DFT results

Calculations on monoclinic Ta3WAs4 in #9 with r²SCAN yield a heat of formation of -0.4 eV atom⁻¹.

With RPA@PBEsol, we obtain for trigonal Ni6N in #162 (remark: doubtful: it includes the strain energy of another functional's geometry) a heat of formation of 0.1 eV atom⁻¹.

With PBEsol, we obtain for tetragonal ThPb in #141 a heat of formation of -0.3 eV atom⁻¹.

Calculations on monoclinic Pb3Se2Te in #10 with r²SCAN yield a heat of formation of -0.6 eV atom⁻¹.

Calculations on monoclinic GaIn3P3As in #6 with SCAN+rVV10 yield a heat of formation of -0.3 eV atom⁻¹.

With PBEsol, we obtain for monoclinic PtMoO4 in #13 a heat of formation of -1.3 eV atom⁻¹.

Calculations on monoclinic LiZr3O6 in #8 with AM05 (remark: doubtful: it includes the strain energy of another functional's geometry) yield a heat of formation of -3.2 eV atom⁻¹.

Calculations on rhombohedral TiZrNbN2 in #160 with r²SCAN yield a heat of formation of -1.5 eV atom⁻¹.

With MACE-MPA-0 (machine-learned potential), we obtain for orthorhombic V2PdPtGe2 in #26 (remark: not the ground state) a heat of formation of -0.4 eV atom⁻¹.

With PBEsol, we obtain for tetragonal Fe5Sn4Si in #123 a heat of formation of 0.1 eV atom⁻¹.

With rMS-RPBEl, we obtain for trigonal Ca3Sc2HfO9 in #164 (remark: doubtful: it includes the strain energy of another functional's geometry) a heat of formation of -2.7 eV atom⁻¹.

Calculations on orthorhombic Mg2STe in #26 with vdW-DF-C09 yield a heat of formation of -1.2 eV atom⁻¹.

With PBEsol, we obtain for Zn2MoO4 in C2/c a heat of formation of -1.5 eV atom⁻¹.

With PBEsol, we obtain for monoclinic Ag4Au5Zn in #10 a heat of formation of -0.1 eV atom⁻¹.

With optPBE-vdW, we obtain for monoclinic Ga5N2Sb3 in #8 (remark: doubtful: it includes the strain energy of another functional's geometry) a heat of formation of 0.1 eV atom⁻¹.

With optB88-vdW, we obtain for hexagonal ReIr3 in #194 (remark: doubtful: it includes the strain energy of another functional's geometry) a heat of formation of -0.1 eV atom⁻¹.